{"formula": "α-Al2O3(0001) (hydroxylated, bridging OH: 15.3 nm⁻²)", "case": "gain peak (mostly the O-H stretch of weakly hydrogen-bonded OH bonded to two Al and Hf) in the infrared difference spectrum (after less before, reacting groups only, field normal to the surface, 20 cm-1 line width) of the step O-H* + O-HfCl3* → (O)2HfCl2* + HCl (earlier: HfCl4 binds at O-H and loses Cl as HCl), 1.4 nm² cell", "xc": "r²SCAN+rVV10", "remark": "such values missed their lab check in r2SCAN+rVV10; the product may have lower forms", "harmonic wavenumber [cm-1]": 3656}
{"formula": "a-SiO2 with 4.1 surface OH sites per nm²", "case": "band of the bend of OH bonded to Si (the highest in wavenumber of 3 such; one mode per cell) at the reacting site before the step O-H* + SiH3(NiPr2) → O-SiH3* + HNiPr2, 1.5 nm² cell", "xc": "rev-vdW-DF2", "remark": "such values missed their lab check in r2SCAN+rVV10; one small patch, and a learned potential made the glass", "harmonic wavenumber [cm-1]": 1070}
{"formula": "(0001) surface of β-Si3N4 bearing 6.0 NH2 and 6.0 NH per square nanometer", "case": "band of the rock of CH3 bonded to Si (the 3rd highest in wavenumber of 3 such; 2 modes per cell) at the reacting site after the step N-H* + SiMe3Cl → N-SiMe2Cl* + CH4, 1.5 nm² cell", "xc": "HSE06-D3(BJ)", "remark": "such values missed their lab check in r2SCAN+rVV10; the product may have lower forms", "harmonic wavenumber (intensity-weighted mean) [cm-1]": 716}
{"formula": "(2×1)-reconstructed Si(100) surface with each dimer capped by one NH2 and one H and all NH2 on the same side of the row", "case": "gain peak (mostly the antisymmetric N-H stretch of weakly hydrogen-bonded NH2 bonded to Si) in the infrared difference spectrum (after less before, reacting groups only, field normal to the surface, 20 cm-1 line width) of the step N-H* + SiMe3(NMe2) → N-SiMe3* + HNMe2, 1.2 nm² cell", "xc": "r²SCAN+rVV10", "remark": "the product may have lower forms", "harmonic wavenumber [cm-1]": 3576}
{"formula": "hydroxylated (001) surface of monoclinic HfO2 with 7.6 bridging OH groups per nm²", "case": "band of the bend of OH bonded to two Hf (the 2nd highest in wavenumber of 5 such; one mode per cell) at the reacting site after the step O-H* + HfCl4 → O-HfCl3* + HCl, 1.1 nm² cell", "xc": "PBEsol", "remark": "such values missed their lab check in r2SCAN+rVV10; the product may have lower forms", "harmonic wavenumber [cm-1]": 1042}
{"formula": "bixbyite In2O3", "case": "N_i center, charge +2, C1 symmetry, local vibrational mode: the highest of 3", "xc": "RPBE at r²SCAN's lattice", "remark": "its lab check passed, but had no case like this", "harmonic wavenumber [cm-1]": 1104}
{"formula": "Ge(100)-(2×1):H with one H bonded to each Ge of every dimer", "case": "band of the antisymmetric deformation of CH3 bonded to N (the lower in wavenumber of 2 such; 3 modes per cell) at the reacting site after the step Ge-H* + Hf(NEtMe)4 → Ge-Hf(NEtMe)3* + HNEtMe, 1.3 nm² cell", "xc": "rev-vdW-DF2", "remark": "the product may have lower forms", "harmonic wavenumber (intensity-weighted mean) [cm-1]": 1381}
{"formula": "uncovered (0001) face of ruthenium", "case": "band of the Ru-B stretch of B bonded to two Cl and three Ru (mixed with the skeletal bend at B bonded to two Cl and three Ru; one mode per cell) at the reacting site after the step BCl3 → BCl2* + Cl*, 1.0 nm² cell", "xc": "PBEsol", "remark": "such values missed their lab check in r2SCAN+rVV10; the product may have lower forms", "harmonic wavenumber [cm-1]": 420}